Computed values

Task: estimate the DD-r2SCAN result for the vacancy-Ag pair (V_O–Ag_Zn) in zinc oxide (ZnO) (overall spin moment 1 μB when the defect charge is +2, 0 μB when it is +1) (remark: the carrier changes its orbital on the way; such barriers missed their lab check, and real ones can be far lower).
Answer: height of the crossing point above the initial-state minimum in the configuration coordinate diagram, electron capture at q = +2 1.80 eV, Marcus barrier for electron capture in charge state +2 0.91 eV and nonradiative hole capture barrier in the Marcus approximation, charge state +1 before capture 0.02 eV

Task: estimate the transition-state theory on PBEsol result for a single titanium atom on the (10-10) face of ruthenium (remark: the same calculation in r2SCAN+rVV10 missed its lab check on barriers).
Answer: Γ_hop per path in the easiest direction at 25 °C 7.8e+10 s⁻¹ and Γ_hop per path in the easiest direction at 100 °C 1.7e+11 s⁻¹

Task: estimate the r2SCAN result for GaAlAs2 in the P-4m2 structure with 12.5% Be occupancy of the Ga sublattice (1.4×10²¹ cm⁻³) (atomically ordered alloy, neutral dopants on a regular lattice, r2SCAN cell of the dopant-free crystal, SOC off) (remark: not checked against measurements).
Answer: computed energy gap of the pure host crystal 1.448 eV

Task: estimate the HISS result for a Si vacancy with added 2 H near the interface of nitrided SiO2 on 4H-SiC(11-20) (Δz = 2.2 Å into 4H-SiC from interface 1) (remark: one site in one model; the defect moves or rebonds away from this site; includes a wider rearrangement of the stack; a broken-symmetry spin state; not checked against measurements).
Answer: passivation energy E_pass vs. H2 molecules at EF = Ev + Eg/2 of 4H-SiC (exothermic if negative) -3.51 eV

Task: estimate the r2SCAN result for an O atom (bonded to 1 In and 3 Zn; 3.89 Å from the defect) at interstitial H (charge -1; as H on metal; nearest metals Zn at 1.7 Å, Zn at 1.7 Å, Zn at 2.9 Å, Zn at 3.1 Å and Zn at 3.2 Å) in amorphous indium-zinc oxide (1:5 In:Zn) (remark: not checked against measurements; a learned potential made the glass; usually not the lowest form at this charge; without the cell's charged background, about 0.2 eV higher per unit of positive charge; with the core hole its sign may differ).
Answer: initial-state contribution to the O 1s binding energy shift from the average over O atoms in the defect-free film 0.59 eV and initial-state chemical shift of the O 1s XPS binding energy from the same atom's defect-free value 0.14 eV

Task: estimate the PBEsol result for the band of the rock of CH3 bonded to Si (the higher in wavenumber of 2 such; 3 modes per cell) at the reacting site after the step O-H* + SiMe3(NMe2) → O-SiMe3* + HNMe2 on hydroxylated m-ZrO2(-111) with 4.5 bridging OH/nm² (slab model with a cell area of 1.3 nm²) (remark: not checked against measurements; the product may have lower forms).
Answer: infrared intensity I⊥ (per cell, field perpendicular to the surface plane) 2.1 km/mol

Q: What does PBEsol give for a single Sb adatom on one-layer WS2 (remark: the same calculation in r2SCAN+rVV10 missed its lab check on barriers; a closer site of lower spin may have been missed)?
A: The activation energy for adatom hopping along the easiest direction is 0.032 eV.

Q: What does r2SCAN+rVV10 give for the band of the O-H stretch of hydrogen-bonded OH bonded to two Al (one mode per cell) at the reacting site after the step O-SiMe3* + Al2Me6 → O-Al2Me5* + SiMe4 (earlier: SiMe3(NMe2) binds at O-H and loses NMe2 as HNMe2) on surface-hydroxylated α-Al2O3(0001) with bridge-bonded OH at an areal density of 15.3 nm⁻² (slab model with a cell area of 1.4 nm²) (remark: such values missed their lab check in r2SCAN+rVV10; the product may have lower forms)?
A: The harmonic wavenumber is 3619 1/cm and the harmonic frequency of the deuterated isotopologue (D replacing H) is 2636 1/cm.

Q: What does r2SCAN with semicore states give for an O atom (bonded to 2 In, 1 Ga and 1 Zn at 1.96 to 2.17 Å) in amorphous oxide with a metal composition of In:Ga:Zn = 1:4:1 (non-defective cell, melt-quench realization 4) (remark: such values missed their lab check; a learned potential made the glass)?
A: The ¹⁷O quadrupole coupling constant (C_Q) is -1.27 MHz.

Task: estimate the LAK on r2SCAN geometries result for the 36 Ga atoms in amorphous gallium-zinc oxide (1:1 Ga:Zn) (non-defective cell, melt-quench realization 7) (remark: such values missed their lab check; a learned potential made the glass).
Answer: site-averaged absolute value of C_Q for ⁷¹Ga (all Ga sites) 16.6 MHz, average magnitude of C_Q(⁷¹Ga) for the 31 Ga atoms bonded to 4 O 16.5 MHz and average magnitude of C_Q(⁷¹Ga) for the 4 Ga atoms bonded to 5 O 17.7 MHz

Q: What does r2SCAN+rVV10 give for a Co substitutional on Cd (Co_Cd) in cadmium telluride (CdTe)?
A: The Q_Bader(Co), q = 0 is 0.63 e and the Q_Bader(Co), q = -1 is 0.39 e.

Q: What does r2SCAN give for Co-for-Al substitution at the CSL interface of NiAl(110) and 3C-SiC(111) (Si-terminated) (1 solute per 1.16 nm², 10:14 surface unit cell match, twist angle 10.9°, SiC strain 1.4% and -0.6%) (remark: this method missed its lab check; an idealized interface, with no sites tried inside the SiC)?
A: The change in ideal work of separation per segregant atom, Rice-Wang thermodynamic model, segregant on the NiAl fracture surface (negative if embrittling) is 0.27 eV and the change in interfacial work of separation ΔW_sep per area, solute on the NiAl side after fracture is 0.04 J/m^2.

Q: What does r2SCAN on r2SCAN+rVV10 geometries give for a surface W atom (bonded to H and 10 W; level with the adsorbate-free surface's top heavy atom; one of 3 alike) beside reacted SiH2(NEt2)2 (split into C8H21N2Si (on W) and H (on W)) on bare W(110) (coverage 0.67 per nm²) (remark: other products may be lower)?
A: The ground-state partial charge on W from Bader analysis is 0.07 e, the final-state Bader charge of W, including the core-hole charge is -0.51 e and the spread of the W 4f7/2 initial-state shifts across like atoms (highest minus lowest) is 0.14 eV.

Task: estimate the r2SCAN+rVV10 with PBEsol's Born charges and ε∞ result for rutile TiO2 with 2 W for Ti and 1 Ti vacancy in 16 formula units (lowest arrangement found, stress-free, space group Fmmm, the ideal rutile cell's axes a ≤ b, single domain at 0 K and fixed strain) (remark: this method missed its lab check; functionals disagree on whether it's polar; undoped rutile TiO2 comes out much too soft).
Answer: lowest principal static k-value 183, intermediate principal static relative permittivity 201 and static dielectric constant εs (largest principal component) 391

Q: What does r2SCAN+rVV10 give for the etch step *NbCl3 + *Cl → NbCl4(g) (the Nb is an adatom, and takes Cl from the terrace) on Nb(110) with 3.3 Cl per nm² on its terrace (1.23 nm² cell) (remark: the saddle may be that of another motion)?
A: The Bader charge on the reacting Nb atom in the transition state is 0.56 e and the Bader charge on the reacting Cl atom in the transition state is -0.72 e.

Q: What does DD-PBE0 on HSE06 geometries give for the Ca-B pair (Ca_Al–B_Al) in aluminum nitride (AlN) (charge 0, spin 1/2, about Cs symmetry, nucleus: Ca with 4 N at 2.19 to 2.26 Å, part of the defect, 3.0 Å from the atom with the most spin)?
A: The CQ(⁴³Ca) is -1.81 MHz and the Voronoi atomic spin population ρ is 0.001 electrons.

Q: What does r2SCAN on HSE06 geometries give for In on C's site in C [Fd-3m] (charge +1, spin 1, about C3v symmetry, nucleus: C with 4 C at 1.48 to 1.56 Å, 1.48 Å from the atom with the most spin, mean of 3 alike) (remark: in a test radical the isotropic part was over 25% off the all-electron value)?
A: The isotropic ¹³C hyperfine coupling constant is -6.69 MHz and the axial component b of the carbon-13 hyperfine tensor (A∥ = a + 2b) is 1.10 MHz.

Task: estimate the r2SCAN result for substitutional Si on the Ir site in amorphous Ir45Ta55 (site-averaged) (remark: not checked against measurements; a learned potential made the glass; only 2 sites gave a value).
Answer: substitutional energy with respect to bulk silicon and bulk iridium 0.30 eV

Q: What does r2SCAN+rVV10 give for bare tetragonal SrTiO3(001), TiO2-ended, after 7.4 O per nm² were each replaced by 2 Cl (in-plane supercell area: 1.21 nm2) (remark: a rebuilt layer, which a real surface needn't reach)?
A: The vacuum-level shift ΔE_vac from the unmodified surface, with the slab-interior potential as reference is 1.19 eV.

Q: What does PBEsol on HSE06 geometries give for the H-Mg pair (H_i–Mg_B) in BN [#216] (charge +1, spin 1/2, about Cs symmetry, nucleus: B with 4 N at 1.52 to 1.57 Å, 1.52 Å from the atom with the most spin) (remark: probably depends on the cell's size)?
A: The a_iso(¹¹B) is -6.65 MHz, the ¹¹B anisotropic hyperfine constant b (A∥ = a + 2b) is -0.77 MHz, the e²qQ/h for ¹¹B is 0.24 MHz and the Voronoi atomic spin population ρ is 0.001 electrons.

Q: What does r2SCAN give for an O atom (bonded to 4 Ga; 2.93 Å from the defect) at interstitial H (charge -1; as a hydroxyl; nearest metals Ga at 2.4 Å, Ga at 2.6 Å, Ga at 2.8 Å, Ga at 2.8 Å and Ga at 2.9 Å) in non-crystalline Ga2O3 (remark: such values missed their lab check; a learned potential made the glass; metals trap two of the electrons; the sign means little, as η is near 1)?
A: The ¹⁷O quadrupole coupling constant (C_Q) is 2.01 MHz and the EFG tensor asymmetry is 0.93.

Task: estimate the RPBE//rev-vdW-DF2 result for the reaction SiH4* → SiH3* + H* on Si-terminated TaSi2(10-12) precovered with 6.5 I per nm² (1.53 nm² cell) (remark: the barrier may be far too high, as the path may not begin at the reactant's lowest pose; the surface itself rearranges; the layer rearranges into a higher form than its reference, and a lower one may exist; the search may have missed a lower arrangement of the layer; getting through the layer probably has a higher barrier).
Answer: transition-state energy referenced to the vapour-phase reactant 1.86 eV

Q: What does r2SCAN give for a free-standing 0.82 nm diameter [0001] nanowire of VSi2 [P6222] (27 atoms per repeat, as V9Si18)?
A: The fractional coordination loss 1 − ⟨Z⟩/Z_bulk of the ideal cut (neighbors within 2.99 Å) is 30 % and the fraction of undercoordinated atoms in the ideal bulk-cut structure is 81 %.

Task: estimate the harmonic transition-state theory on optB88-vdW//rev-vdW-DF2 result for the reaction Cu(iPr-amd)* → Cu* + iPr-amd* on Al-terminated θ-CuAl2(001) precovered with 0.5 iPr-amd per nm² (1.83 nm² cell, iPr-amd: N,N'-diisopropylacetamidinate) (remark: the same calculation in rev-vdW-DF2 missed its lab check on clean surfaces' barriers; the surface itself rearranges; the barrier may be far too high, as the top wasn't joined to the reactant; no saddle, as the path falls straight to the products; may be too fast, as any rise to the separated fragments isn't counted).
Answer: log10 of the forward rate constant in s⁻¹ at 200 °C 8.5, log10 of the forward rate constant in s⁻¹ at 300 °C 9.1, log10 of the forward rate constant in s⁻¹ at 400 °C 9.5 and base-10 logarithm of the reaction probability per incident gas molecule at 300 °C, if not blocked by the layer 0.0